LAK + defect scattering theory gives B at an interstitial site (B_{i}) in dinickel silicide (Pnma, #62) (remark: not checked against measurements) a residual resistivity in the dilute limit (averaged over directions) of 28.8 μΩ cm per at.%.

ωB97X-D3(BJ) predicts that gaseous Re(OH) (name: hydroxorhenium) has a Hirshfeld charge on the Re atom of 0.14 e, a Hirshfeld charge on the hydroxo ligand of -0.14 e, a Hirshfeld spin population on the Re atom of 3.83 and a Hirshfeld spin population on the hydroxo ligand of 0.17.

rev-vdW-DF2 gives SiCl2* → SiCl* + Cl* on Rh(111) precovered with 7.9 CO/nm² (cell cross-section 1.01 nm^2) a Si-Cl distance in the transition state (breaking bond) of 2.71 Å, a magnitude of the transition state's imaginary frequency (rigid slab) of 102 cm-1, a net Bader charge on the adsorbate in the transition state of 0.57 e and a zero-point correction to the forward barrier of -0.02 eV.

CCSD(T)//ωB97X-D3(BJ) predicts that the gas-phase EI fragmentation pathway Rh(SiH3)(CO)2 + e⁻ → [Rh(SiH3)(CO)]⁺ + CO + 2e⁻ (remark: not checked against measurements) has a thermochemical threshold energy at 0 K of 9.40 eV.

r2SCAN predicts that an O vacancy near the interface of amorphous HfO2 on amorphous InGaZn4O7 (6.7 Å into the amorphous InGaZn4O7 from interface 1, total charge +1, reaction: H in the O vacancy → the vacancy + H on a nearby anion) (remark: one path at one site in one model; not checked against measurements) has a forward barrier of 1.00 eV.

HSE06 predicts that N occupying the oxygen site in a-In2O3 (3-fold O site, pre-defect bonds to In of 2.04/2.05/2.10 Å) (remark: a learned potential made the glass; not checked against measurements, and a related check on crystals missed; one site in one model; may include the glass's own relaxation) has a transition level above valence band (+1/-1) of 2.05 eV.

r2SCAN ΔSCF on HSE06 geometries predicts that an O atom (bonded to 2 Si at 1.59 to 1.62 Å with an angle of 144°; 1.7 Å from the defect's centre; 0.2 Å into the amorphous SiO2 from the interface) at a regular Si-Si bond with added Cl (charge -1; 1.1 Å into the Si from the interface) in a stack of SiO2-covered Si(001) (model #2) (remark: atoms' shifts narrowly missed their lab check; one small model of the interface; the passivant doesn't stay bonded at the defect) has a core-level O 1s binding-energy shift (relative to the same atom without the defect) of -0.42 eV.

r2SCAN+rVV10 gives a freestanding (001)-oriented ZrO2 thin film 6 cation layers thick, cut from the ferroelectric orthorhombic Pca2_1 phase (bulk P ∥ c, 2 NH3/face taken up in a 27 Å² cell, P+ and P− faces as cut) (remark: not checked against measurements; the film left that phase as it relaxed, and what it became depends on the search) an excess stress per face along the cell's 5.06 Å edge (positive if tensile) of -9.59 N/m, an excess stress per face perpendicular to the cell's 5.06 Å edge (positive if tensile) of -6.18 N/m and a magnitude of the shear excess stress per face along the cell's 5.06 Å edge of 0.36 N/m.

RPBE on r2SCAN geometries gives one impact of a neutral 25 eV Ar atom on structurally reorganized variant of NH2- and NH-bearing amorphous Si3N4 (incident along the normal, aimed at a point 0.1 Å from the highest Si atom, on a line that passes 0.60 Å from H 0.7 Å above the top and 0.66 Å from N at the top, slab at 0 K) (remark: not checked against measurements; a longer run might end differently; one trajectory, not a mean; a learned potential made the glass) a lasting energy change (of the relaxed slab and whatever left it, at rest, over the untouched slab and the free projectile) of 3.13 eV.

LAK on r2SCAN geometries predicts that a Ga atom (neighbours O at 1.82, 1.83 and 1.83 Å; nearest metal Ga at 2.61 Å; 4.83 Å from the defect) with the most spin in its sphere at an O vacancy holding one H (charge 0; as H on metal; the missing O was bonded to 3 Ga; nearest metals Ga at 1.7 Å, Ga at 1.8 Å, Ga at 2.4 Å, Ga at 3.0 Å and Ga at 3.2 Å) in amorphous Ga2O3 (remark: not checked against measurements; a learned potential made the glass; the isotropic part lacks core polarization; this form is never the stable one in HSE06) has an isotropic ⁶⁹Ga hyperfine coupling of 1141 MHz, a principal ⁶⁹Ga hyperfine value (smallest in size) of 1072 MHz, a principal ⁶⁹Ga hyperfine value (middle in size) of 1074 MHz and a principal ⁶⁹Ga hyperfine value (largest in size) of 1277 MHz.

transition-state theory on r2SCAN+rVV10 predicts that the reaction O-H* + HfCp2Me2 → O-Hf(C5H5)2Me* + CH4 (HfCp2Me2 = bis(cyclopentadienyl)dimethylhafnium) on amorphous TiO2 with 4.1×10¹⁴ OH/cm² (1.46 nm² supercell, gas pressure 10 Pa) (remark: this method missed its lab check on sticking probabilities; one patch of a glass that a learned potential made) has a log10 of the net rate per site in s⁻¹, ignoring competing reactions (150 °C) of 4.1, a log10 of the net rate per site in s⁻¹, ignoring competing reactions (250 °C) of 4.0, a log10 of the net rate per site in s⁻¹, ignoring competing reactions (350 °C) of 3.5 and a log10 of the net rate per site in s⁻¹, ignoring competing reactions (450 °C) of 2.8.

rev-vdW-DF2//r2SCAN+rVV10 gives the removal of one surface atom as InCl(g) on InP(110) + 2.7 Cl/nm² (adsorbed on the bare surface) (1.47 nm^2 surface supercell) (remark: not checked against measurements; a rebuilt layer, which a real surface needn't reach; an upper bound) a removal energy (at the easiest site found, with any ligands taken from the surface) of 1.93 eV.

HISS predicts that an O dangling bond (backed by one Si) near the interface of SiO2 on Si0.5Ge0.5(001) strained to Si (5.5 Å into the amorphous SiO2 from interface 1, Fermi level at the VBM of Si0.5Ge0.5, against H2 molecules) (remark: one site in one model; not checked against measurements) has a formation energy from the H-passivated site (charge -1) of 2.78 eV.

r2SCAN+rVV10 predicts that the reaction SiH3CH3(g) → SiH2CH3* + H* (dissociative adsorption) at the two atoms of one dimer (bare Ge and bare Ge) on (001)-oriented silicon substrate with a clean 2×1 germanium cap three atomic layers thick (periodic surface cell, 2.36 nm²) has a length of the new Si-Ge bond in the product of 2.37 Å and a length of the new H-Ge bond in the product of 1.54 Å.

ωB97X-D3(BJ) predicts that the transition state of the gas-phase oxidative addition Mo(CH2CHCH2)Cp(CO) + CH3OH → MoH(CH2CHCH2)(CH3O)Cp(CO) (singlet path) has a O-H distance (breaking bond) of 1.49 Å, a O-H Mayer bond order (breaking bond) of 0.21, a Mo-O distance (forming bond) of 2.17 Å, a Mo-O Mayer bond order (forming bond) of 0.55, a Mo-H distance (forming bond) of 1.68 Å and a Mo-H Mayer bond order (forming bond) of 0.58.

HSE06-D3(BJ) on r2SCAN+rVV10 geometries predicts that a 5-layer stack of MoS2 in AbA BcB CbC AcA CaC stacking (site order: bottom to top, uppercase = anion) (remark: not checked against measurements) has an electrostatic potential step (vacuum above minus below) of 0.9 mV and an out-of-plane 2D polarization (positive upward) of 0.008 pC/m.